DFT results

orthorhombic disilicon dinitride oxide in Cmc21, Sc_Si, spin-polarized, total moment 2 μB at charge state +1 and 1 μB at charge state 0
functional: HISS
generalised configuration coordinate offset ΔQ between the +1 and 0 charge states: 1.29 amu^½ Å
max. atomic displacement, +1/0: 0.13 Å

monoclinic IGZO in P2/m, W_In-O_i, ordered cation arrangement, at the In site with 6 O nearest neighbours, mean distance 2.19 Å, net magnetization 0 μB in charge state +1 and 1 μB in charge state 0, metastable structure in charge state +1
functional: HSE06
generalised configuration coordinate offset ΔQ between the +1 and 0 charge states: 2.44 amu^½ Å
max. atomic displacement, +1/0: 0.13 Å

extra O atom at an interstitial site near the amorphous Al2O3/amorphous SiO2 interface, 3.4 Å past interface 1 into the amorphous Al2O3, for q = +1 bound to 1 O + 1 Si, for q = -2 bound to 2 Si
functional: HSE06
remark: one site in one model; a metastable level; the defect moves or rebonds away from this site; its depth differs with its charge; this method missed its lab check; includes rebonding
mass-weighted structural difference between the equilibrium geometries in charge states 0 and -1: 12.0 amu^½ Å

rutile (titania), Mg_Ti, spin-polarized, total moment 1 μB at charge state -1 and 0 μB at charge state -2
functional: HISS
remark: one charge is never the lowest (negative U); depends on the cell's size
generalised configuration coordinate offset ΔQ between the -1 and -2 charge states: 3.13 amu^½ Å
max. atomic displacement, -1/-2: 0.28 Å

ordered Hf0.5Zr0.5O2 in Pc, Ta_Hf-H_i, spin state with total moment 1 μB for defect charge -1 and 0 μB for defect charge -2, metastable form of the defect at charge -2
functional: r2SCAN
generalised configuration coordinate offset ΔQ between the -1 and -2 charge states: 4.54 amu^½ Å
max. atomic displacement, -1/-2: 0.27 Å

aluminum arsenide, V_Al, spin-polarized, total moment 1 μB at charge state -2 and 0 μB at charge state -3
functional: DD-r²SCAN
generalised configuration coordinate offset ΔQ between the -2 and -3 charge states: 3.29 amu^½ Å
max. atomic displacement, -2/-3: 0.29 Å

zinc-blende CdTe in F-43m, Re on Cd's site, net spin 4 μB at charge +1 and 5 μB at charge 0, in a metastable form at charge +1
functional: HSE06
generalised configuration coordinate offset ΔQ between the +1 and 0 charge states: 6.90 amu^½ Å
max. atomic displacement, +1/0: 0.19 Å

C-type yttrium(III) oxide, Cl_O, spin-polarized, total moment 1 μB at charge state 0 and 2 μB at charge state -1
functional: HISS
generalised configuration coordinate offset ΔQ between the 0 and -1 charge states: 2.81 amu^½ Å
max. atomic displacement, 0/-1: 0.15 Å

rhombohedral lanthanum aluminum oxide in R-3c, Sb_Al, spin-polarized, total moment 1 μB at charge state +1 and 0 μB at charge state 0
functional: r2SCAN
remark: one charge is never the lowest (negative U)
generalised configuration coordinate offset ΔQ between the +1 and 0 charge states: 4.73 amu^½ Å
max. atomic displacement, +1/0: 0.46 Å

4H-silicon carbide, Mg_Si-F_i, quasi-cubic Si site, spin moment 1 μB in charge state 0 and 0 μB in charge state -1
functional: HISS
generalised configuration coordinate offset ΔQ between the 0 and -1 charge states: 2.38 amu^½ Å
max. atomic displacement, 0/-1: 0.48 Å

zinc-blende ZnS in F-43m, Ge_Zn, spin-polarized, total moment 1 μB at charge state +1 and 0 μB at charge state 0
functional: HISS
generalised configuration coordinate offset ΔQ between the +1 and 0 charge states: 2.31 amu^½ Å
max. atomic displacement, +1/0: 0.17 Å

gallium(III) arsenide, Se_As-V_As, spin-polarized, total moment 0 μB at charge state +2 and 1 μB at charge state +1
functional: HISS
remark: one charge is never the lowest (negative U); the pair isn't bound at some charges
generalised configuration coordinate offset ΔQ between the +2 and +1 charge states: 8.52 amu^½ Å
max. atomic displacement, +2/+1: 0.66 Å

interstitial H atom close to the interface between SiO2 and 4H-SiC(1-100), 1.8 Å into the amorphous SiO2 from interface 2, bonded to 1 O at charge +1, bonded to 1 C at charge -1
functional: HSE06
remark: one site in one model; the H stays a proton, with its electrons on the stack's own atoms; this method missed its lab check; includes rebonding
mass-weighted structural difference between the equilibrium geometries in charge states +1 and 0: 7.5 amu^½ Å

theta-Al2O3 in C2/m, vacancy of O, on the O site with 3 Al neighbours at a mean 1.83 Å, net spin 0 μB at charge +2 and 1 μB at charge +1
functional: DD-r²SCAN
remark: one charge is never the lowest (negative U)
generalised configuration coordinate offset ΔQ between the +2 and +1 charge states: 6.30 amu^½ Å
max. atomic displacement, +2/+1: 1.11 Å

CuAu-I ordered In0.5Ga0.5As in P-4m2, As_Ga, spin-polarized, total moment 0 μB at charge state +2 and 1 μB at charge state +1
functional: DD-r²SCAN
generalised configuration coordinate offset ΔQ between the +2 and +1 charge states: 2.15 amu^½ Å
max. atomic displacement, +2/+1: 0.10 Å

hexagonal lanthanum(III) oxide in P-3m1, Sb_La, spin state with total moment 1 μB for defect charge -1 and 0 μB for defect charge -2, metastable form of the defect at charge -2
functional: HSE06
remark: one charge is never the lowest (negative U)
generalised configuration coordinate offset ΔQ between the -1 and -2 charge states: 3.91 amu^½ Å
max. atomic displacement, -1/-2: 0.29 Å

interstitial O near the Si(111)/SiO2 interface, 0.7 Å into the Si from interface 2, bonded to 2 Si at charge 0, bonded to 2 Si at charge -2
functional: HSE06
remark: one site in one model; one charge is only metastable; its rebonding leaves an atom further out short of a bond; its depth differs with its charge; this method missed its lab check
mass-weighted structural difference between the equilibrium geometries in charge states -1 and -2: 2.3 amu^½ Å

beta-gallia in C2/m, Ca_Ga-V_O, Ga site with 4 O neighbours at a mean 1.84 Å and O site with 3 Ga neighbours at a mean 1.91 Å, magnetic moment 2 μ_B at q = +3 and 1 μ_B at q = +2
functional: HSE06
generalised configuration coordinate offset ΔQ between the +3 and +2 charge states: 2.74 amu^½ Å
max. atomic displacement, +3/+2: 0.21 Å

α-quartz silicon dioxide in P3221, F_O-V_O, spin state with total moment 1 μB for defect charge 0 and 0 μB for defect charge -1, metastable form of the defect at charge -1
functional: HSE06
generalised configuration coordinate offset ΔQ between the 0 and -1 charge states: 2.92 amu^½ Å
max. atomic displacement, 0/-1: 0.36 Å

cassiterite (stannic oxide), Mn_Sn, spin-polarized, total moment 3 μB at charge state 0 and 4 μB at charge state -1
functional: HSE06
generalised configuration coordinate offset ΔQ between the 0 and -1 charge states: 1.77 amu^½ Å
max. atomic displacement, 0/-1: 0.19 Å

near-interface O interstitial at Al2O3 on Al0.25Ga0.75N(0001), 3.8 Å on the Al2O3 side of interface 1 (Ga-face Al0.25Ga0.75N(0001)/a-Al2O3), bonded to 2 Al + 1 O at charge 0 and to 3 Al at charge -2
functional: HSE06
remark: one site in one model; this method missed its lab check; includes rebonding
mass-weighted structural difference between the equilibrium geometries in charge states 0 and -2: 7.3 amu^½ Å

gallium(III) nitride, Al_Ga-V_N, spin-polarized, total moment 1 μB at charge state +2 and 0 μB at charge state +1
functional: HISS
remark: one charge is never the lowest (negative U); the pair isn't bound at some charges
generalised configuration coordinate offset ΔQ between the +2 and +1 charge states: 3.40 amu^½ Å
max. atomic displacement, +2/+1: 0.21 Å

interstitial H near the interfaces of the Hf0.5Zr0.5O2/SiO2 stack on Si(001), 0.7 Å into amorphous SiO2 from interface 2 = first SiO2/Hf0.5Zr0.5O2 boundary, +1 state bonded to 1 O, -1 state bonded to 1 Hf
functional: HSE06
remark: one site in one model; one charge is only metastable; the H stays a proton, with its electrons on the stack's own atoms; this method missed its lab check; includes rebonding
mass-weighted structural difference between the equilibrium geometries in charge states +1 and 0: 10.7 amu^½ Å

O vacancy near the interface of an amorphous SiO2 layer on a MoS2 monolayer, distance to interface 2 = 5.5 Å, in a-SiO2, Si coordination number 2
functional: HSE06+D3(BJ)
remark: one site in one model; one charge is only metastable; not converged with the cell's size; this method missed its lab check; includes rebonding
mass-weighted structural difference between the equilibrium geometries in charge states +2 and 0: 9.3 amu^½ Å

silicon, C_Si-Pt_Si, spin-polarized, total moment 0 μB at charge state 0 and 1 μB at charge state -1
functional: HISS
generalised configuration coordinate offset ΔQ between the 0 and -1 charge states: 1.42 amu^½ Å
max. atomic displacement, 0/-1: 0.08 Å

c-boron nitride, V_N, spin-polarized, total moment 1 μB at charge state 0 and 0 μB at charge state -1
functional: r2SCAN
generalised configuration coordinate offset ΔQ between the 0 and -1 charge states: 1.68 amu^½ Å
max. atomic displacement, 0/-1: 0.23 Å

monoclinic HfO2 in P21/c, S on O's site next to interstitial H, on the O site with 3 Hf neighbours at a mean 2.08 Å, net spin 0 μB at charge +3 and 1 μB at charge +2
functional: r2SCAN
remark: it has rearranged away from the named sites; one charge is never the lowest (negative U)
generalised configuration coordinate offset ΔQ between the +3 and +2 charge states: 4.15 amu^½ Å
max. atomic displacement, +3/+2: 0.48 Å

extra H atom at an interstitial site near the amorphous ZrO2/amorphous Al2O3 interface, distance to interface 2 = 0.3 Å, in a-Al2O3, CN(O) = 1 at q = +1, CN(Zr) = 2 at q = -1
functional: HSE06
remark: one site in one model; this method missed its lab check; includes rebonding
mass-weighted structural difference between the equilibrium geometries in charge states +1 and -1: 6.9 amu^½ Å

cubic diamond (carbon), Be_C-V_C, spin-polarized, total moment 2 μB at charge state -2 and 1 μB at charge state -3
functional: DD-r²SCAN
remark: an unsure charge correction
generalised configuration coordinate offset ΔQ between the -2 and -3 charge states: 0.62 amu^½ Å
max. atomic displacement, -2/-3: 0.17 Å

Ga on Hf's site near the interface of amorphous HfO2 on amorphous InGaZnO4, 1.7 Å into the amorphous HfO2 from interface 2, at a site bonded to 6 O
functional: HSE06
remark: one site in one model; a metastable level; involves a charge at which the stack's own anions bond to each other; this method missed its lab check; includes rebonding
mass-weighted structural difference between the equilibrium geometries in charge states +1 and 0: 11.5 amu^½ Å

monoclinic zirconium oxide, Se_O, O site with 4 Zr ligands, mean bond length 2.21 Å, net spin moment 1 μB when the charge is +5 and 0 μB when it is +4
functional: DD-r²SCAN
remark: it has rearranged away from the named sites; one charge is never the lowest (negative U); an unsure charge correction
generalised configuration coordinate offset ΔQ between the +5 and +4 charge states: 2.22 amu^½ Å
max. atomic displacement, +5/+4: 0.12 Å

wurtzite AlN in P63mc, Ca on Al's site next to a vacancy of Al, net spin 2 μB at charge +2 and 1 μB at charge +1
functional: HSE06
remark: the same atoms are lower as another defect
generalised configuration coordinate offset ΔQ between the +2 and +1 charge states: 1.39 amu^½ Å
max. atomic displacement, +2/+1: 0.16 Å